## amorphous InGaZnO4 of low density (5.53 g/cm³), O atom (bonded to 1 In, 1 Ga and 1 Zn; 3.42 Å from the defect) at an O vacancy (charge 0; the missing O was bonded to 1 Ga and 3 Zn; nearest metals Zn at 1.7 Å, Ga at 1.8 Å, Zn at 2.2 Å, Zn at 3.3 Å and Zn at 3.5 Å)
r2SCAN meta-GGA results
remark: not checked against measurements; a learned potential made the glass; with the core hole its sign may differ
initial-state O 1s binding-energy shift (relative to its element's mean in the defect-free film): 0.15 eV
initial-state O 1s binding-energy shift (relative to the same atom without the defect): -0.01 eV